First-principles data

Q: What does r2SCAN+U give for triclinic VP₂O₇ [P1̄]?
A: The formation energy per atom is -2.5 eV/atom.

Experiment gives HfB2 (P6/mmm) a formation enthalpy of -80 kcal/mol (298 K).
Q: What does r²SCAN give for AlB2-type hafnium diboride [P6/mmm]?
A: The formation energy per atom is -1.1 eV/atom.

Task: estimate the r²SCAN result for trigonal Ru₂Cr₃V₄ [P3̄m1].
Answer: formation energy per atom -0.2 eV/atom

Task: estimate the r2SCAN+rVV10 result for rhombohedral Sc₃MnK₃Se₈ [R3̄m].
Answer: formation energy per atom -1.6 eV/atom

Task: estimate the r2SCAN+rVV10 result for Cs2Te3 [Cmc21].
Answer: formation energy per atom -0.9 eV/atom

Task: estimate the r2SCAN+rVV10 result for orthorhombic AgLiK₂Te₂ [Ibam].
Answer: formation energy per atom -1.0 eV/atom

Task: estimate the r²SCAN result for Zr6CoIn2 [P-62m].
Answer: formation energy per atom -0.3 eV/atom

Q: What does r2SCAN+rVV10 give for monoclinic C₅H₁₀N₂O [Cc]?
A: The formation energy per atom is -0.3 eV/atom.

Task: estimate the r²SCAN result for tetragonal Co₅TaSc₄ [P4/mmm].
Answer: formation energy per atom -0.3 eV/atom

Task: estimate the r2SCAN+rVV10 result for rhombohedral ReThI [R3̄m].
Answer: formation energy per atom -0.7 eV/atom

Task: estimate the r²SCAN result for monoclinic Pd₂Sc₃Ge₄ [C2/m].
Answer: formation energy per atom -0.8 eV/atom

Q: What does r²SCAN give for Eu3Pd2 [R-3]?
A: The formation energy per atom is -0.6 eV/atom.

Task: estimate the r²SCAN result for tetragonal Ag₂LaSi₂ [I4/mmm].
Answer: formation energy per atom -0.5 eV/atom

Task: estimate the r2SCAN+rVV10 result for monoclinic HoPr₂Na₃Se₆ [C2/m].
Answer: formation energy per atom -2.0 eV/atom

Q: What does r²SCAN give for orthorhombic Ga₆Ni₆La [Immm]?
A: The formation energy per atom is -0.4 eV/atom.

Task: estimate the r2SCAN+rVV10 result for orthorhombic GaCa₂SbSe₅ [Cmc2₁].
Answer: formation energy per atom -1.3 eV/atom

Q: What does r2SCAN+U give for Ba3Fe2ZrO8 [P-3m1]?
A: The formation energy per atom is -2.8 eV/atom.

Q: What does r2SCAN+rVV10 give for Ba3SeS2 [Immm]?
A: The formation energy per atom is -2.4 eV/atom.

Q: What does r2SCAN+rVV10 give for C28H26CuN4O6 [P-1]?
A: The formation energy per atom is -0.2 eV/atom.

Task: estimate the r²SCAN result for monoclinic Zn₂PtLa₈ [C2/m].
Answer: formation energy per atom -0.3 eV/atom

Task: estimate the r²SCAN result for Ra2LaIrO6 [Fm-3m].
Answer: formation energy per atom -2.5 eV/atom

Q: What does r²SCAN give for orthorhombic RhCoSi [Cmcm]?
A: The formation energy per atom is -0.5 eV/atom.

Task: estimate the r²SCAN result for tetragonal PdSrGeN [P4/nmm].
Answer: formation energy per atom -0.8 eV/atom

Task: estimate the r²SCAN result for tetragonal Ir₂V₅Ti [P4̄m2].
Answer: formation energy per atom -0.6 eV/atom